| compound | symmetry | case | theory | remark | result |
|---|---|---|---|---|---|
| HZO | Pc | Cr atom occupying a Hf lattice site, N↑ − N↓ equivalent to 1 μB at q = +1 and 2 μB at q = 0 | hybrid DFT (HSE06) | such values missed their lab check | spectral width of the emission at T = 0 K (e⁻ capture, initial q = +1) 0.55 eV |
| zinc-blende gallium(III) arsenide | - | complex formed by H at an interstitial site and a Ga-on-As antisite, N↑ − N↓ equivalent to 0 μB at q = +1 and 1 μB at q = 0 | HISS | the spin is unsure; such values missed their lab check | spectral width of the emission at T = 0 K (e⁻ capture, initial q = +1) 0.23 eV |
| monoclinic hafnia | - | complex formed by a missing O atom and a Si atom occupying a Hf lattice site, O site with 3 Hf ligands, mean bond length 2.08 Å, net spin moment 0 μB when the charge is 0 and 1 μB when it is -1 | hybrid DFT (HSE06) | one vibration describes it poorly; the host also self-traps holes; such values missed their lab check | photoluminescence linewidth at 0 K for recombination of a valence-band hole with the defect in charge state -1 0.38 eV |
| hexagonal lanthana | - | Ni atom occupying a La lattice site, N↑ − N↓ equivalent to 4 μB at q = +1 and 3 μB at q = 0 | DD-r²SCAN | the same atoms are lower as another defect; such values missed their lab check | spectral width of the emission at T = 0 K (e⁻ capture, initial q = +1) 0.48 eV |
| wurtzite aluminum nitride | P63mc | Mo atom occupying an Al lattice site, N↑ − N↓ equivalent to 4 μB at q = -1 and 5 μB at q = -2 | HISS | such values missed their lab check | photoluminescence linewidth at 0 K for recombination of a valence-band hole with the defect in charge state -2 0.47 eV |
| 4H-silicon carbide | P63mc | complex formed by H at an interstitial site and an Al atom occupying a Si lattice site, at the k site of Si, total magnetic moment 1 μ_B for q = -1 and 0 μ_B for q = -2 | DFT (r2SCAN) | one charge is never the lowest (negative U); the pair isn't bound at some charges; such values missed their lab check | photoluminescence linewidth at 0 K for recombination of a valence-band hole with the defect in charge state -2 0.44 eV |
| c-silicon | - | complex formed by O at an interstitial site and a substitutional Au dopant, N↑ − N↓ equivalent to 1 μB at q = 0 and 0 μB at q = -1 | HISS | such values missed their lab check | spectral width of the emission at T = 0 K (e⁻ capture, initial q = 0) 0.12 eV; photoluminescence linewidth at 0 K for recombination of a valence-band hole with the defect in charge state -1 0.13 eV |
| alpha-Al2O3 | R-3c | Y on Al's site next to a vacancy of O, net spin 0 μB at charge +2 and 1 μB at charge +1, in a metastable form at charge +1 | HISS | such values missed their lab check | spectral width of the emission at T = 0 K (e⁻ capture, initial q = +2) 0.76 eV; photoluminescence linewidth at 0 K for recombination of a valence-band hole with the defect in charge state +1 0.78 eV |